Calculated properties

Q: What does PBEsol on HSE06 geometries give for interstitial C (charge +2; 3.9 Å into the amorphous SiO2 from the interface; nearest its centre are C at 0.0 Å, O at 1.2 Å and O at 1.4 Å) in a stack of heterostructure of SiO2 on 4H-SiC with (11-20) substrate orientation (remark: atoms' shifts narrowly missed their lab check; one small model of the interface; includes a wider rearrangement of the stack; not converged with the cell's size)?
A: The defect-induced initial-state O 1s binding-energy shift for one atom 4.0 Å from the defect center (3rd highest value among 3 site types at that distance) is 0.06 eV, the defect-induced initial-state O 1s binding-energy shift for one atom 4.0 Å from the defect center (2nd highest value among 3 site types at that distance) is 0.12 eV and the change in O 1s binding energy on introducing the defect (initial-state model, single-atom value, highest among 3 kinds of site 4.0 Å from the defect centre) is 0.98 eV.

Task: estimate the PBEsol on HSE06 geometries result for a Si dangling bond (backed by three Si, a centre of the Pb family) (charge -1; 0.7 Å into the Si from the interface; nearest its centre are Si at 0.0 Å, Si at 2.3 Å and Si at 2.3 Å) in a stack of SiO2 on Si(001) (model 3) (remark: atoms' shifts narrowly missed their lab check; one small model of the interface).
Answer: defect-induced O 1s BE shift without final-state effects (one atom 3.5 Å from the defect center, higher signed value of the 2 site types there) -0.34 eV, change in initial-state Si 2p binding energy caused by the defect at one atom 3.6 Å from its centre -0.36 eV, change in initial-state Si 2p binding energy caused by the defect at one atom 3.7 Å from its centre -0.37 eV, change in initial-state Si 2p binding energy caused by the defect at one atom 3.8 Å from its centre -0.38 eV, change in initial-state O 1s binding energy caused by the defect at one atom 3.9 Å from its centre -0.34 eV and change in initial-state O 1s binding energy caused by the defect at one atom 4.0 Å from its centre -0.37 eV

Task: estimate the PBEsol on HSE06 geometries result for interstitial H (charge +1; 5.0 Å into the amorphous InGaZnO4 from the interface; nearest its centre are H at 0.0 Å, O at 1.0 Å and O at 2.0 Å) in a stack of amorphous SiO2 on amorphous InGaZnO4 (model 2) (remark: atoms' shifts narrowly missed their lab check; one small model of the interface; includes a wider rearrangement of the stack).
Answer: defect-induced initial-state O 1s binding-energy shift averaged over 2 atoms 3.2 Å from the defect center 0.20 eV and change in initial-state Ga 2p binding energy caused by the defect at one atom 3.2 Å from its centre 0.13 eV

Task: estimate the PBEsol on HSE06 geometries result for an O vacancy with added H (charge -1; 1.2 Å into the amorphous Al2O3 from the interface; nearest its centre are H at 0.0 Å, Al at 1.6 Å and Al at 1.7 Å) in a stack of amorphous Al2O3/amorphous SiO2 heterostructure (remark: atoms' shifts narrowly missed their lab check; one small model of the interface; atoms move off their sites).
Answer: defect-induced chemical shift of the oxygen 1s binding energy (initial state, one atom, lower-valued of 2 environments at 2.7 Å from the defect centre) -0.66 eV, defect-induced O 1s BE shift without final-state effects (one atom 2.7 Å from the defect center, higher signed value of the 2 site types there) -0.57 eV, defect-induced chemical shift of the oxygen 1s binding energy (initial state, one atom, lower-valued of 2 environments at 2.9 Å from the defect centre) -0.49 eV, defect-induced O 1s BE shift without final-state effects (one atom 2.9 Å from the defect center, higher signed value of the 2 site types there) -0.37 eV, change in initial-state Si 2p binding energy caused by the defect at one atom 3.1 Å from its centre -1.18 eV and change in initial-state O 1s binding energy caused by the defect at one atom 3.1 Å from its centre -0.58 eV

Task: estimate the PBEsol on HSE06 geometries result for interstitial H (charge +1; 2.2 Å into the orthorhombic Hf0.5Zr0.5O2 from the interface; nearest its centre are H at 0.0 Å, O at 1.0 Å and O at 1.8 Å) in a stack of orthorhombic Hf0.5Zr0.5O2(100) on amorphous SiO2 (remark: atoms' shifts narrowly missed their lab check; one small model of the interface; the alloy is an ordered stand-in).
Answer: defect-induced initial-state O 1s binding-energy shift for one atom 2.6 Å from the defect center (2nd highest value among 3 site types at that distance) 0.18 eV, change in O 1s binding energy on introducing the defect (initial-state model, single-atom value, highest among 3 kinds of site 2.6 Å from the defect centre) 0.24 eV, defect-induced initial-state Zr 3d binding-energy shift averaged over 2 atoms 2.7 Å from the defect center 0.20 eV, change in initial-state Si 2p binding energy caused by the defect at one atom 3.1 Å from its centre 0.33 eV, change in initial-state O 1s binding energy caused by the defect at one atom 3.2 Å from its centre 0.17 eV and defect-induced initial-state O 1s binding-energy shift for one atom 3.4 Å from the defect center (3rd highest value among 3 site types at that distance) 0.11 eV

Task: estimate the PBEsol on r2SCAN geometries result for Al on Hf's site (3.1 Å into the orthorhombic Hf0.5Zr0.5O2 from the electrode's outer plane that the polarization points towards; nearest its centre are Al at 0.0 Å, O at 1.8 Å and O at 1.9 Å) in a stack of orthorhombic Hf0.5Zr0.5O2 capacitor with TiN(111) electrodes and an excess of 5.6 oxygen atoms per nm² (remark: atoms' shifts narrowly missed their lab check; one small model of the interface; the oxide has a head-to-head domain wall).
Answer: defect-induced O 1s BE shift without final-state effects (one atom 3.7 Å from the defect center, higher signed value of the 2 site types there) 0.06 eV

Task: estimate the PBEsol on HSE06 geometries result for a Si dangling bond (backed by two Si and one O) (charge +1; 0.9 Å into the Si from the Si/SiO2 interface at the channel's lower face; nearest its centre are Si at 0.0 Å, O at 1.6 Å and Si at 2.3 Å) in a stack of La-doped HfO2/SiO2 dielectric stack on the (001) surface of silicon (remark: atoms' shifts narrowly missed their lab check; one small model of the interface).
Answer: defect-induced chemical shift of the oxygen 1s binding energy (initial state, one atom, lower-valued of 2 environments at 4.3 Å from the defect centre) 0.31 eV and defect-induced O 1s BE shift without final-state effects (one atom 4.3 Å from the defect center, higher signed value of the 2 site types there) 0.37 eV

Task: estimate the PBEsol on HSE06 geometries result for an O vacancy with added NH (charge 0; 1.0 Å into the amorphous In2O3 from the interface; nearest its centre are H at 0.5 Å, N at 0.5 Å and In at 2.3 Å) in a stack of amorphous HfO2/amorphous In2O3 heterostructure (remark: atoms' shifts narrowly missed their lab check; one small model of the interface).
Answer: change in initial-state O 1s binding energy caused by the defect at one atom 4.0 Å from its centre 0.00 eV

Task: estimate the PBEsol on HSE06 geometries result for an O vacancy (charge 0; 1.2 Å into the amorphous SiO2 from the interface at the Ga face (0001) of GaN; nearest its centre are Si at 1.5 Å, Ga at 1.6 Å and O at 2.5 Å) in a stack of SiO2/GaN stack with interfaces on the polar GaN faces (remark: atoms' shifts narrowly missed their lab check; one small model of the interface).
Answer: change in initial-state O 1s binding energy caused by the defect at one atom 3.7 Å from its centre 0.04 eV, change in initial-state Si 2p binding energy caused by the defect at one atom 3.7 Å from its centre 0.05 eV, change in initial-state O 1s binding energy caused by the defect at one atom 3.8 Å from its centre 0.03 eV, change in initial-state Ga 2p binding energy caused by the defect at one atom 3.8 Å from its centre 0.02 eV and change in initial-state Si 2p binding energy caused by the defect at one atom 4.0 Å from its centre 0.18 eV

Task: estimate the PBEsol on HSE06 geometries result for an O vacancy (charge +2; 6.5 Å into the amorphous InGaZnO4 from the interface; nearest its centre are Zn at 2.4 Å, In at 2.6 Å and Ga at 2.7 Å) in a stack of amorphous HfO2/amorphous InGaZnO4 heterostructure (remark: atoms' shifts narrowly missed their lab check; one small model of the interface).
Answer: defect-induced O 1s BE shift without final-state effects (one atom 3.6 Å from the defect center, higher signed value of the 2 site types there) 0.42 eV, change in initial-state Zn 2p binding energy caused by the defect at one atom 3.7 Å from its centre 0.40 eV, change in initial-state O 1s binding energy caused by the defect at one atom 3.7 Å from its centre 0.24 eV and change in initial-state Ga 2p binding energy caused by the defect at one atom 3.8 Å from its centre 0.13 eV

Task: estimate the PBEsol on HSE06 geometries result for interstitial O (charge 0; 6.2 Å into the amorphous SiO2 from the interface; nearest its centre are O at 0.0 Å, Si at 1.6 Å and Si at 1.6 Å) in a stack of orthorhombic HfO2(100) slab supported on non-crystalline SiO2 (remark: atoms' shifts narrowly missed their lab check; one small model of the interface).
Answer: change in initial-state O 1s binding energy caused by the defect at one atom 2.9 Å from its centre 0.01 eV, change in initial-state Si 2p binding energy caused by the defect at one atom 3.4 Å from its centre -0.06 eV, change in initial-state O 1s binding energy caused by the defect at one atom 3.7 Å from its centre 1.28 eV, defect-induced initial-state O 1s binding-energy shift averaged over 2 atoms 3.9 Å from the defect center 0.06 eV, change in initial-state Si 2p binding energy caused by the defect at one atom 4.0 Å from its centre 0.02 eV and defect-induced chemical shift of the oxygen 1s binding energy (initial state, one atom, lower-valued of 2 environments at 4.1 Å from the defect centre) 0.02 eV

Task: estimate the PBEsol on r2SCAN geometries result for an O vacancy (3.9 Å into the amorphous Al2O3 from the electrode's outer plane; nearest its centre are O at 1.7 Å, Al at 2.1 Å and Al at 2.1 Å) in a stack of Mo(110)/a-Al2O3/Mo(110) stack with 6.2 extra O atoms per nm² (remark: atoms' shifts narrowly missed their lab check; one small model of the interface; the stack has a lower, rebuilt form; includes a wider rearrangement of the stack).
Answer: defect-induced initial-state O 1s binding-energy shift for one atom 2.8 Å from the defect center (3rd highest value among 4 site types at that distance) 0.19 eV, defect-induced initial-state O 1s binding-energy shift for one atom 2.8 Å from the defect center (2nd highest value among 4 site types at that distance) 0.37 eV, change in O 1s binding energy on introducing the defect (initial-state model, single-atom value, highest among 4 kinds of site 2.8 Å from the defect centre) 0.52 eV, change in initial-state O 1s binding energy caused by the defect at one atom 2.9 Å from its centre 0.00 eV, change in initial-state O 1s binding energy caused by the defect at one atom 3.0 Å from its centre 0.21 eV and change in initial-state O 1s binding energy caused by the defect at one atom 3.1 Å from its centre 0.12 eV

Q: What does PBEsol on r2SCAN geometries give for an O vacancy (4.2 Å into the amorphous HfO2 from the electrode's outer plane; nearest its centre are O at 0.2 Å, Hf at 1.9 Å and Hf at 2.1 Å) in a stack of TiN(001)/a-HfO2/TiN(001) MIM structure with 5.2 added oxygen atoms per nm² (remark: atoms' shifts narrowly missed their lab check; one small model of the interface; the stack has a lower, rebuilt form; includes a wider rearrangement of the stack; atoms move off their sites; the defect has rebonded away from its first site)?
A: The defect-induced chemical shift of the oxygen 1s binding energy (initial state, one atom, lower-valued of 2 environments at 2.6 Å from the defect centre) is 0.09 eV, the defect-induced O 1s BE shift without final-state effects (one atom 2.6 Å from the defect center, higher signed value of the 2 site types there) is 0.86 eV, the change in initial-state Hf 4f binding energy caused by the defect at one atom 2.6 Å from its centre is 0.44 eV, the change in initial-state O 1s binding energy caused by the defect at one atom 2.7 Å from its centre is 0.29 eV, the defect-induced chemical shift of the oxygen 1s binding energy (initial state, one atom, lower-valued of 2 environments at 2.9 Å from the defect centre) is 0.18 eV and the defect-induced O 1s BE shift without final-state effects (one atom 2.9 Å from the defect center, higher signed value of the 2 site types there) is 0.26 eV.

Q: What does PBEsol on HSE06 geometries give for an O vacancy with added Cl (charge +1; 0.8 Å into the amorphous InGa3Zn2O8 from the interface; nearest its centre are Cl at 0.0 Å, Zn at 2.4 Å and Al at 2.5 Å) in a stack of amorphous Al2O3/amorphous InGa3Zn2O8 heterostructure (remark: atoms' shifts narrowly missed their lab check; one small model of the interface)?
A: The change in initial-state O 1s binding energy caused by the defect at one atom 3.3 Å from its centre is 0.37 eV, the change in initial-state Al 2p binding energy caused by the defect at one atom 3.3 Å from its centre is 0.26 eV, the change in initial-state O 1s binding energy caused by the defect at one atom 3.4 Å from its centre is 0.30 eV and the change in initial-state O 1s binding energy caused by the defect at one atom 3.5 Å from its centre is 0.28 eV.

Task: estimate the PBEsol on HSE06 geometries result for a Ge vacancy (charge 0; 0.5 Å into the Si0.75Ge0.25 from the interface; nearest its centre are O at 1.5 Å, Si at 2.2 Å and Ge at 2.4 Å) in a stack of SiO2 on (001)-oriented Si0.75Ge0.25 strained to match the silicon lattice (remark: atoms' shifts narrowly missed their lab check; one small model of the interface; the alloy is an ordered stand-in; atoms move off their sites).
Answer: change in initial-state O 1s binding energy caused by the defect at one atom 1.5 Å from its centre 0.26 eV, change in initial-state Si 2p binding energy caused by the defect at one atom 2.2 Å from its centre 0.47 eV, change in initial-state Ge 2p binding energy caused by the defect at one atom 2.4 Å from its centre 0.15 eV, change in initial-state Si 2p binding energy caused by the defect at one atom 2.4 Å from its centre 0.22 eV, change in initial-state Si 2p binding energy caused by the defect at one atom 2.5 Å from its centre 0.08 eV and change in initial-state O 1s binding energy caused by the defect at one atom 2.9 Å from its centre -0.03 eV

Task: estimate the PBEsol on HSE06 geometries result for an O vacancy (charge +2; 4.4 Å into the amorphous HfO2 from the interface; nearest its centre are O at 0.3 Å, Hf at 2.1 Å and Hf at 2.2 Å) in a stack of amorphous HfO2/amorphous In3GaZn2O8 heterostructure (remark: atoms' shifts narrowly missed their lab check; one small model of the interface; includes a wider rearrangement of the stack; atoms move off their sites; the defect has rebonded away from its first site).
Answer: change in initial-state O 1s binding energy caused by the defect at one atom 0.3 Å from its centre 0.46 eV, change in initial-state Hf 4f binding energy caused by the defect at one atom 2.1 Å from its centre 0.36 eV, change in initial-state Hf 4f binding energy caused by the defect at one atom 2.2 Å from its centre 0.15 eV, change in initial-state Hf 4f binding energy caused by the defect at one atom 2.3 Å from its centre 0.14 eV, change in initial-state O 1s binding energy caused by the defect at one atom 2.6 Å from its centre 0.24 eV and defect-induced chemical shift of the oxygen 1s binding energy (initial state, one atom, lower-valued of 2 environments at 2.7 Å from the defect centre) 0.19 eV

Task: estimate the PBEsol on HSE06 geometries result for an O vacancy (charge +2; 0.5 Å into the amorphous Al2O3 from the interface; nearest its centre are O at 1.5 Å, Hf at 2.0 Å and Al at 2.0 Å) in a stack of amorphous HfO2 on amorphous Al2O3 (remark: atoms' shifts narrowly missed their lab check; one small model of the interface; includes a wider rearrangement of the stack).
Answer: defect-induced initial-state O 1s binding-energy shift averaged over 2 atoms 3.5 Å from the defect center 0.34 eV, change in initial-state Hf 4f binding energy caused by the defect at one atom 3.5 Å from its centre 0.40 eV, change in initial-state O 1s binding energy caused by the defect at one atom 3.6 Å from its centre 0.23 eV and change in initial-state O 1s binding energy caused by the defect at one atom 3.7 Å from its centre 0.26 eV

Task: estimate the PBEsol on r2SCAN geometries result for a W vacancy (in the electrode's outer plane; nearest its centre are O at 2.0 Å, W at 2.6 Å and W at 2.6 Å) in a stack of W(110)–monoclinic HfO2(010)–W(110) junction with O added at an areal density of 5.6 nm⁻² (remark: atoms' shifts narrowly missed their lab check; one small model of the interface).
Answer: defect-induced chemical shift of the oxygen 1s binding energy (initial state, one atom, lower-valued of 2 environments at 3.3 Å from the defect centre) 0.23 eV, defect-induced O 1s BE shift without final-state effects (one atom 3.3 Å from the defect center, higher signed value of the 2 site types there) 0.31 eV, change in initial-state O 1s binding energy caused by the defect at one atom 3.4 Å from its centre 0.15 eV and change in initial-state Hf 4f binding energy caused by the defect at one atom 3.8 Å from its centre 0.00 eV

Task: estimate the PBEsol on HSE06 geometries result for an O vacancy (charge +2; 3.1 Å into the amorphous ZrO2 from the interface; nearest its centre are Zr at 2.3 Å, O at 2.4 Å and Zr at 2.5 Å) in a stack of amorphous ZrO2 on amorphous Al2O3 (remark: atoms' shifts narrowly missed their lab check; one small model of the interface; includes a wider rearrangement of the stack).
Answer: defect-induced O 1s BE shift without final-state effects (one atom 3.6 Å from the defect center, higher signed value of the 2 site types there) 0.28 eV, defect-induced chemical shift of the oxygen 1s binding energy (initial state, one atom, lower-valued of 2 environments at 3.7 Å from the defect centre) 0.23 eV, defect-induced O 1s BE shift without final-state effects (one atom 3.7 Å from the defect center, higher signed value of the 2 site types there) 0.38 eV, change in initial-state Al 2p binding energy caused by the defect at one atom 3.7 Å from its centre 0.26 eV and change in initial-state O 1s binding energy caused by the defect at one atom 3.8 Å from its centre 0.31 eV

Q: What does PBEsol on HSE06 geometries give for an O vacancy with added N (charge -1; 0.1 Å into the amorphous InGaZnO4 from the interface; nearest its centre are N at 0.0 Å, Al at 1.8 Å and Ga at 1.9 Å) in a stack of amorphous Al2O3/amorphous InGaZnO4 heterostructure (remark: atoms' shifts narrowly missed their lab check; one small model of the interface; includes a wider rearrangement of the stack)?
A: The defect-induced O 1s BE shift without final-state effects (one atom 3.2 Å from the defect center, higher signed value of the 2 site types there) is -0.08 eV, the change in initial-state O 1s binding energy caused by the defect at one atom 3.8 Å from its centre is -0.22 eV and the change in initial-state O 1s binding energy caused by the defect at one atom 3.9 Å from its centre is -0.02 eV.

Q: What does PBEsol on r2SCAN geometries give for La on Hf's site (2.8 Å into the monoclinic HfO2(001) from the electrode's outer plane; nearest its centre are La at 0.0 Å, O at 2.3 Å and O at 2.3 Å) in a stack of monoclinic HfO2(001) slab confined between the (001) faces of two Ti3AlC electrodes (remark: atoms' shifts narrowly missed their lab check; one small model of the interface; the stack's own moments are left out)?
A: The change in initial-state O 1s binding energy caused by the defect at one atom 3.7 Å from its centre is 0.02 eV and the change in initial-state Ti 2p binding energy caused by the defect at one atom 3.8 Å from its centre is 0.04 eV.

Task: estimate the PBEsol on HSE06 geometries result for an O vacancy (charge +2; 4.2 Å into the amorphous Al2O3 from the interface; nearest its centre are O at 1.9 Å, Al at 2.1 Å and Al at 2.3 Å) in a stack of amorphous Al2O3/amorphous In3GaZn2O8 heterostructure (remark: atoms' shifts narrowly missed their lab check; one small model of the interface; includes a wider rearrangement of the stack).
Answer: change in initial-state O 1s binding energy caused by the defect at one atom 1.9 Å from its centre -0.33 eV, change in initial-state Al 2p binding energy caused by the defect at one atom 2.1 Å from its centre -0.12 eV, change in initial-state Al 2p binding energy caused by the defect at one atom 2.3 Å from its centre 0.60 eV, defect-induced chemical shift of the oxygen 1s binding energy (initial state, one atom, lower-valued of 2 environments at 2.4 Å from the defect centre) 0.60 eV, defect-induced O 1s BE shift without final-state effects (one atom 2.4 Å from the defect center, higher signed value of the 2 site types there) 0.98 eV and change in initial-state Al 2p binding energy caused by the defect at one atom 2.7 Å from its centre 0.37 eV

Q: What does PBEsol on HSE06 geometries give for an O vacancy (charge 0; 1.4 Å into the amorphous SiO2 from the interface; nearest its centre are N at 0.1 Å, Si at 1.6 Å and Si at 1.7 Å) in a stack of SiO2-on-Si3N4 structure (remark: atoms' shifts narrowly missed their lab check; one small model of the interface; atoms move off their sites)?
A: The defect-induced chemical shift of the oxygen 1s binding energy (initial state, one atom, lower-valued of 2 environments at 2.8 Å from the defect centre) is -0.25 eV, the defect-induced O 1s BE shift without final-state effects (one atom 2.8 Å from the defect center, higher signed value of the 2 site types there) is 0.00 eV, the change in initial-state O 1s binding energy caused by the defect at one atom 2.9 Å from its centre is 0.38 eV, the change in initial-state N 1s binding energy caused by the defect at one atom 2.9 Å from its centre is -0.21 eV, the change in initial-state O 1s binding energy caused by the defect at one atom 3.0 Å from its centre is 0.05 eV and the change in initial-state O 1s binding energy caused by the defect at one atom 3.1 Å from its centre is -0.08 eV.

Task: estimate the PBEsol on HSE06+D3(BJ) geometries result for an O dangling bond (backed by two Hf) (charge -1; 1.2 Å into the amorphous HfO2 from the interface; nearest its centre are O at 0.0 Å, Hf at 1.9 Å and Hf at 2.0 Å) in a stack of a-HfO2/ML-WS2 (remark: atoms' shifts narrowly missed their lab check; one small model of the interface).
Answer: change in initial-state O 1s binding energy caused by the defect at one atom 3.8 Å from its centre -0.37 eV, change in initial-state O 1s binding energy caused by the defect at one atom 3.9 Å from its centre -0.14 eV and change in initial-state Hf 4f binding energy caused by the defect at one atom 4.0 Å from its centre -0.19 eV